DFT results

| Crystal | Space group | Case | Method | Remark | Result | measured |
|---|---|---|---|---|---|---|
| RhPtPdSn | No. 47 | neutral Rh antisite on the Sn site (Rh_Sn), 32-atom cell, from the pure elements | r2SCAN | - | formation energy 2.4 eV | - |
| CaLa₂Zn | No. 71 | (001) surface plane, 18.4 Å film | HSEsol+SOC | - | calculated band gap 0.0 eV | - |
| Zr4Ru7Ge6 | Im-3m | neutral Ru-on-Ge antisite, 34-atom cell, from the pure elements | HSE06 | doubtful: it includes the strain energy of another functional's geometry | formation energy 1.9 eV | - |
| Pb₃Sn₂Se₂Te₃ | No. 12 | (100) surface plane, 12.7 Å film | r2SCAN | - | surface energy 0.3 J/m² | - |
| alpha-PbO2 | Pbcn | (010) surface, 5.9 Å film | HSE12s | - | calculated band gap 1.6 eV | bulk PbO2 (β, P42/mnm): optical gap = 1.7 eV |
| SrCoZnP | P4/nmm | - | PBEsol | - | density of states within about 0.2 eV of the Fermi level 0.616 states/eV per atom; spin polarisation near the Fermi level 20.20 %; largest spin moment on one atom 0.281 μB | - |
| roquesite (CuInS₂) | - | substitutional Bi on the S site (Bi_S), 1 in 16 | r²SCAN+SOC | - | substitution energy 2.4 eV | - |
| PbPo | No. 225 | neutral vacancy on the Pb sublattice (V_Pb), 32-atom cell, Po-rich | BEEF-vdW | doubtful: it includes the strain energy of another functional's geometry | formation energy 1.4 eV | - |